DFT results

transition state (HfI4 + Si(OH)(CH3)(OSiH3)2 → Hf(OSi(CH3)(OSiH3)2)I3 + HI, gas phase), singlet path; second reactant: a molecular model of a silanol beside a methyl; surface modeled: a low-k organosilicate by ωB97X-D3(BJ) (remark: another of the model's groups binds in the highest saddle, which may lie too low) -> Hf-I Mayer bond order (breaking bond) 0.47, H-O Mayer bond order (breaking bond) 0.17